DFT results

hybrid DFT (HSE06) run on orthorhombic Cu2ZnSnSe2Te2 (space group Fmm2) (remark: doubtful) finished: calculated band gap = 0.27 eV
HISS run on monoclinic Rb2TeO2F4 (space group C2/m) finished: calculated band gap = 6.24 eV